Computed values

gaseous TiClBr3, name: tribromochlorotitanium; binary-encounter-Bethe (BEB) theory on G0W0 levels//ωB97X-D3(BJ) (remark: not checked against measurements); 12 eV total electron ionisation (EI) cross-section: 0.437 Å²; 15 eV total electron ionisation (EI) cross-section: 3.62 Å²; 20 eV total electron ionisation (EI) cross-section: 8.60 Å²; 30 eV total electron ionisation (EI) cross-section: 14.5 Å²; 50 eV total electron ionisation (EI) cross-section: 18.6 Å²; 70 eV total electron ionisation (EI) cross-section: 19.1 Å²
atomic F on the Si-terminated C49-TiSi2(021) surface, axes a < c < b, 1.2 F atoms/nm², most stable site; RPBE on rescaled rev-vdW-DF2 geometries (remark: the same calculation in rev-vdW-DF2 missed its lab check on pure metals; the real surface would probably be partly covered by its own adatoms); energy of HF(g) → adsorbed F + ½ H$_2$(g), negative if exothermic: -1.00 eV
cobalt (Co) in No. 194, Ir_Co at a basal <a>-type edge dislocation, Burgers vector b = 1/3⟨11-20⟩, dislocation line ∥ ⟨1-100⟩, glide plane (0001), defect spacing along the line 8.7 Å; RPBE (remark: the same calculation in r2SCAN missed its lab check in other metals); defect–dislocation binding energy, positive for attraction: 0.20 eV
amorphous InGaZnO$_4$ generated with a cooling rate of 3 K/ps, Ga atom (bonded to 4 O; 3.71 Å from the defect) at an O vacancy holding one H (charge +1; as H on metal; the missing O was bonded to 1 In, 1 Ga and 1 Zn; nearest metals Ga at 1.9 Å, Zn at 1.9 Å, In at 2.2 Å, Ga at 3.5 Å and Ga at 3.5 Å); HSE06 on r²SCAN geometries (remark: such values missed their lab check; a learned potential made the glass); ⁷¹Ga NMR quadrupolar coupling parameter C_Q: -26.2 MHz
Br-adsorbed Si(111) (θ = 2.6 Br/nm², clean starting surface: 2×2 with adatoms and rest atoms), removal of one surface atom as SiBr2(g), 1.53 nm² supercell; rev-vdW-DF2//r²SCAN+rVV10 (remark: not checked against measurements; an upper bound); ΔE$_{removal}$ at the most favorable site found, with any ligands drawn from the surface: 3.84 eV
vacuum-separated Hf$_{0.5}$Zr$_{0.5}$O$_2$ (111) slab containing 6 cation planes and constructed from the non-centrosymmetric orthorhombic structure (space group Pca2_1), polar axis c, Hf and Zr in alternate planes, 1×2 cell, with 2 × (OH⁻ added on the positive face and H⁺ added on the negative face), doped with 1 Si for Hf per 91 Å² cell, dopants in the outermost cation layer at the polarization's positive face; one-shot HSE06 on r²SCAN+rVV10 orbitals and geometries (remark: the same calculation in r2SCAN+rVV10 missed its lab check; includes a lasting rearrangement of the host); segregation energy relative to the film center (negative = favorable): -1.685 eV per Si
AlH(CH$_3$)$_2$I* dissociating to Al(CH$_3$)$_2$I* + H* on Al/Cu-terminated θ-CuAl$_2$(101); RPBE//rev-vdW-DF2 (remark: this method puts whole depositions too far uphill; a bond is so stretched that an adsorbate may be little more than its pieces; an adsorbate has partly split); reaction energy at infinite separation of the adsorbed species: 0.00 eV
diamond (carbon), Mn interstitial (Mn$_\text{i}$), charge state +1; r²SCAN + T-matrix (remark: not checked against measurements; rough, as a distortion around the defect is nearly unstable); lowest phonon resonance frequency (sharp or broad resonance) in the scattering phase shifts: 5.8 THz
clean (111) surface of copper, C atom (bonded to H and 2 C, and to Cu of the surface; one of 3 alike) of intact adsorbed (1,3-cyclohexadiene)(methylcyclopentadienyl)iridium, adsorbed at a surface density of 0.67 × 10¹⁴ per cm²; r²SCAN ΔSCF on r²SCAN+rVV10 geometries (remark: its lab check passed, but had no case like this; partly dissociated, with a bond stretched by over 18%); C 1s BE (vs. E$_F$, one-point calibration to experiment): 283.91 eV
amorphous indium gallium zinc oxide with an atomic ratio of In:Ga:Zn = 5:1:3, O atom (neighbours Zn at 1.93 Å (which has 4 O), Zn at 1.97 Å (4 O), Zn at 1.98 Å (4 O), In at 2.40 Å (5 O); 3.06 Å from the defect) at an O vacancy (charge 0; the missing O was bonded to 3 In and 1 Zn; nearest metals Zn at 1.7 Å, In at 2.0 Å, In at 2.2 Å, In at 2.8 Å and Zn at 3.0 Å); r²SCAN with half a core hole (remark: such values missed their lab check; a learned potential made the glass; it may ionize in a larger cell); chemical shift of the O K absorption edge onset vs. the same atom with the defect absent: -0.51 eV; shift of the intensity-weighted mean energy of the O K-edge absorption vs. the same atom with the defect absent: -0.08 eV
a-SiO$_2$ (4.1 OH/nm²), band of the symmetric C-H stretch of CH3 bonded to C (mixed with the symmetric C-H stretch of CH2 bonded to two C; one mode per cell) at the reacting site before the step O-H* + O-Si(nPr)Cl2* → (O)2Si(nPr)Cl* + HCl (earlier: Si(nPr)Cl3 binds at O-H and loses Cl as HCl), 1.5 nm² surface cell; PBEsol (remark: not checked against measurements; one small patch, and a learned potential made the glass; rough, from few k-points); I$_{IR}$ per cell (in-plane, x + y): 32 km/mol
hafnium carbide (HfC) in No. 225, vacancy-mediated Ni diffusion, substituting for Hf, as a complex with a vacant Hf site; r2SCAN (remark: this method missed its lab check; a lower path may be missing); activation energy of diffusion at a fixed vacancy concentration: 2.44 eV
bare Ir(111), band of the wag of CH2 bonded to C and Ir (mixed with the rock of CH3 bonded to C; 2 modes per cell) at the reacting site after the step ZnEt* → Zn* + Et* (earlier: ZnEt2 dissociates at its bond to Et), 1.0 nm² cell; r²SCAN+rVV10 (remark: such values missed their lab check in r2SCAN+rVV10; noisy force constants; the product may have lower forms); ω$_{harm}$ (intensity-weighted mean): 1160 cm⁻¹; vibrational wavenumber in the harmonic approximation with hydrogen exchanged for deuterium: 935 cm⁻¹
zinc-blende ZnS in F-43m, interstitial Ta; DD-RSH-CAM (remark: a lower state may be missing; this method missed its lab check on levels); ZPL (h⁺ capture at q = +1): 2.91 eV; lattice relaxation energy for hole capture by the +1 charge state: 0.53 eV; average phonon energy ⟨ħω⟩ for hole trapping at a defect of charge +1: 27 meV; S (Huang–Rhys, lower bound) for h⁺ capture at q = +1: 19.3; classical activation barrier to radiationless hole capture at a centre of charge +1: 2.67 eV; emission peak energy for radiative hole capture in charge state +1: 2.38 eV
the aqueous oxidation of the In-Sb bond of InCl2(H2O)-SbH2 (a cluster model of InSb) by H2O2, 3 further explicit waters, etchant at 1 mol/L, multistep oxidation; B3LYP-D4/C-PCM (remark: this method missed its lab check; the metal has fewer neighbors than in many solids, so may react far more easily than its film; the metal may hold too few waters; ωB97M-V's barriers on metals are below measured ones); free-energy increase ΔG at 25 °C between the two states identified by ωB97M-V as setting the barrier: 102.2 kJ mol⁻¹
sinoite (disilicon dinitride oxide), Ni substitutional on Si (Ni$_\text{Si}$), charge -2, spin 1, about C1 symmetry, nucleus: Si with 1 O at 1.65 Å and 3 N at 1.65 to 1.75 Å, 3.04 Å from the atom with the most spin; HSE06; spin density integrated over the atom's Voronoi cell: 0.005 electrons; atomic p spin population ρ$_p$ (PAW sphere): 0.001 electrons; N$_d$↑ − N$_d$↓ in the atom's PAW sphere: 0.002 electrons
cadmium telluride (CdTe) in No. 216, under (001)[110] shear, all other stress components relaxed; RPBE (remark: not checked against measurements); γ$_{eng}$ at τ$_{peak}$: 26.7 %
baddeleyite-type hafnium oxide, F–Lu defect pair (F$_\text{O}$–Lu$_\text{Hf}$), O site (3 × Hf, 2.04–2.14 Å), q = 0; r2SCAN (remark: such values missed their lab check); O 1s XPS binding energy shift from the pristine host (initial-state approximation, one atom 2.2 Å away from the defect center): -0.05 eV; average change in oxygen 1s binding energy from its perfect-crystal value for 2 atoms 2.3 Å from the defect center (initial-state approximation): -0.26 eV; O 1s XPS binding energy shift from the pristine host (initial-state approximation, one atom 2.7 Å away from the defect center): -0.25 eV; O 1s XPS binding energy shift from the pristine host (initial-state approximation, one atom 2.9 Å away from the defect center): -0.19 eV; O 1s XPS binding energy shift from the pristine host (initial-state approximation, one atom 3.1 Å away from the defect center): 0.08 eV; O 1s binding energy shift from the defect-free crystal in the initial-state approximation, for one atom 3.3 Å from the defect centre (lower value of 2 site types at this distance): -0.06 eV
wz-BeO with a cation-site Zn concentration of 50%, fully relaxed, single Be$_{24}$Zn$_{24}$O$_{48}$ SQS; LDA (remark: the same calculation in HSE06 missed its lab check); computed bandgap (counting any defect levels): 2.64 eV
monoclinic zirconia, Si–vacancy defect pair (Si$_\text{Zr}$–V$_\text{O}$), charge +2, at a 4-fold site of O and a 3-fold site of O, C1 symmetry, local vibrational mode: the 2nd highest of 2; r2SCAN (remark: may lie within the host's longitudinal optical band); KE(defect Si)/KE(mode): 0.31; fractional contribution to the kinetic energy of the mode from one oxygen atom located 1.67 Å from the defect silicon: 0.31; fractional contribution to the kinetic energy of the mode from one oxygen atom located 1.66 Å from the defect silicon: 0.12; proportion of the vibrational mode's kinetic energy carried by an O neighbour 1.69 Å away from the Si of the defect (greater share of 2 such neighbours): 0.05; fractional contribution to the mode's kinetic energy from the smaller contributor of 2 oxygen atoms 1.69 Å from the defect's silicon: 0.04
amorphous In-Zn oxide (In:Zn = 1:3), O atom (bonded to 1 In and 3 Zn at 2.01 to 2.13 Å), defect-free, quenched sample 5; r2SCAN (remark: such values missed their lab check; a learned potential made the glass; the sign means little, as η is near 1); ¹⁷O quadrupolar coupling constant C_Q: 1.30 MHz; EFG asymmetry parameter η: 0.95
wurtzite-structure GaN containing 8.33 at.% zinc and 8.33 at.% titanium relative to total cations, uniform switching path through layered-hexagonal, (0001) film, ε$_{biax}$ = +2%, one quasirandom Ga$_{40}$Zn$_4$Ti$_4$N$_{48}$ cell; LDA (remark: the same calculation in r2SCAN+rVV10 missed its lab check; real films switch at far lower fields); intrinsic coercive field from the maximum slope of the switching path, forward: 29.7 MV/cm; intrinsic coercive field for backward switching, from the steepest slope of the energy path: 29.2 MV/cm
reaction HCOOH* → COOH* + H* on Ru(10-15) precovered with 1.2 DMPD per nm², 1.69 nm² cell, dmpd: 2,4-dimethylpentadienyl; rev-vdW-DF2; C-H bond length in the transition state (breaking bond): 1.19 Å; magnitude of the imaginary frequency at the transition state in the rigid-slab approximation: 219 cm⁻¹; Bader charge on the adsorbate in the transition state (net): -0.49 e; zero-point energy correction to the forward activation energy: -0.08 eV
single adatom of Zn on a one-layer-thick MoTe$_2$ sheet; PBEsol (remark: the same calculation in r2SCAN+rVV10 missed its lab check on metal adatoms); E$_{ads}$ (vs. isolated atom, negative = bound): -0.208 eV
amorphous ternary oxide containing indium and gallium in a mole ratio of 3 to 1, O atom (neighbours In at 2.06 Å (which has 6 O), In at 2.11 Å (6 O), In at 2.20 Å (6 O), In at 2.27 Å (5 O)), defect-free, melt-quenched sample 5; r2SCAN (remark: not checked against measurements; a learned potential made the glass); O 1s binding energy shift without final-state effects, relative to the O average in the defect-free film: 0.25 eV
gas-phase protolysis Ir(CH2CHCHCH2)Cp + HI → Ir(CH2CHCHCH2)I + CpH; transition-state theory with Eckart tunneling on PW6B95-D3(BJ)//ωB97X-D3(BJ) (remark: the same calculation in ωB97M-V missed its lab check on rates); common logarithm of the high-pressure limiting rate coefficient in cm³ molecule⁻¹ s⁻¹ at 100 °C: -27.0; common logarithm of the high-pressure limiting rate coefficient in cm³ molecule⁻¹ s⁻¹ at 200 °C: -24.1; common logarithm of the high-pressure limiting rate coefficient in cm³ molecule⁻¹ s⁻¹ at 300 °C: -22.3; common logarithm of the high-pressure limiting rate coefficient in cm³ molecule⁻¹ s⁻¹ at 400 °C: -20.9
HF$_2$⁻-mediated Ge–O cleavage of Ge(OH)$_3$-OSiH$_3$, a cluster model of oxidized SiGe, in aqueous solution, explicit solvation by 6 further H2O, 1 mol dm⁻³ etchant, by an associative mechanism; r²SCAN-D4/SMD//B3LYP-D4 (remark: this method missed its lab check); G$_{rel}$ of the reactant complex (RC) at 25 °C, with the infinitely separated reactants set to zero: 7.5 kJ mol⁻¹; relative Gibbs energy of TS1 (Ge-F formation, 25 °C, separated reactants taken as zero): 22.4 kJ mol⁻¹; Gibbs energy of the addition intermediate at 25 °C measured from the isolated reactants: 5.1 kJ mol⁻¹; ΔG(TS2, Ge–O cleavage + H transfer) vs. separated reactants at 25 °C: 33.9 kJ mol⁻¹; ΔG(separated reactants → product complex) at 25 °C: -5.5 kJ mol⁻¹
rutile TiO2 in P42/mnm, Al on Ti's site next to interstitial H, charge -1, spin 1/2, about C1 symmetry, nucleus: Ti with 6 O at 1.87 to 2.05 Å, 2.89 Å from the atom with the most spin; r²SCAN on HSE06 geometries (remark: hardly checked against measurements for such a metal; the orbital term is left out, and may be large; in a test radical the isotropic part was over 25% off the all-electron value); axial component of the ⁴⁷Ti hyperfine tensor, (A∥ − a$_{iso}$)/2: -1.35 MHz
thermal ALD of CoSi2 on Co/Si-terminated CoSi2(110) from Co(EtCp)2, then SiH3CH3, doses: 10 Pa for 2 s then 100 Pa for 10 s, with 5 s purges; a mean-field microkinetic model on RPBE//rev-vdW-DF2 (worse than guessing on published processes) (remark: this model missed its lab check; growth from the precursor alone may be false; the model has no sink for the precursor's carbon, so any that stays limits growth; no growth of CoSi2, with solid SiC favoured; that may be false, as this functional puts deposition too far uphill); net growth per cycle (GPC) of Co at 300 °C: 0.00 atoms/nm²; net growth per cycle (GPC) of Si at 300 °C: 0.00 atoms/nm²; net growth per cycle (GPC) of Co at 400 °C: 0.00 atoms/nm²; net growth per cycle (GPC) of Si at 400 °C: 0.00 atoms/nm²
gas-phase dissociation MnCp(CO)(NCMe) → MnCp(CO) + MeCN, NCMe: acetonitrile; r²SCAN-D4//ωB97X-D3(BJ) (remark: not checked against measurements; a ground state's spin is unsure); bond cleavage energy at 0 K: 1.02 eV
zinc-blende InP in F-43m, C on P's site next to Se on P's site, charge 0, atom: Se with 4 In at 2.71 to 2.80 Å, part of the defect; HSE06 ΔSCF on r²SCAN geometries (remark: such values missed their lab check, which had only other elements; one k-point can split like atoms by about 0.3 eV); Se 3d XPS chemical shift vs. Se on the P site (q = +1): -0.33 eV
zinc-blende GaAs in F-43m, Si on As's site next to a vacancy of As, net spin 1 μB at charge +1 and 0 μB at charge 0; HISS (remark: one charge is never the lowest (negative U); such values missed their lab check); relaxation energy in charge state 0, from the equilibrium geometry of charge state +1: 0.61 eV